Calculated properties

Within r2SCAN on HSE06 geometries, a defect pair of a vanadium substitutional on silicon and a scandium substitutional on silicon in 4H-carborundum (4H polytype, charge -1, spin 1/2, on the quasi-cubic site of Si and the quasi-cubic site of Si, about C1 symmetry, nucleus: Si with 4 C at 1.83 to 1.91 Å, 3.09 Å from the atom with the most spin) (remark: the isotropic part lacks core polarization) is found to have an isotropic ²⁹Si hyperfine coupling a of -40.7 MHz and an axial ²⁹Si hyperfine coupling b (A∥ = a + 2b) of -1.71 MHz.